transition-state theory on r²SCAN+rVV10 gives the reaction WOCl4 → WOCl3* + Cl* at a full inhibitor layer of butanethiol (bound by BuSH → C4H9* + S* + ½ H2; 2.7 per nm²), less one molecule per cell, on bare W(110) (1.48 nm² cell, gas at 10 Pa) (remark: not checked against measurements; an unconfirmed saddle; the product can fall back, so it assumes a further step that takes 1 s; with estimated vibrations) a log10 of the site-normalised net rate (s⁻¹) at 250 °C, parallel reactions not considered of 3.2, a log10 of the site-normalised net rate (s⁻¹) at 400 °C, parallel reactions not considered of 2.5 and a log10 of the site-normalised net rate (s⁻¹) at 550 °C, parallel reactions not considered of 2.0. HSE06+rVV10 on r²SCAN+rVV10 geometries predicts that one Mo atom on free-standing monolayer h-BN with a four-atom hole (one B and its three neighbours) (where it lands, in a periodic sheet of 68 atoms) has a highest occupied level relative to vacuum on the atom side of -4.42 eV and a lowest unoccupied molecular orbital (LUMO) energy with respect to the vacuum on the atom's side of the sheet of -2.31 eV.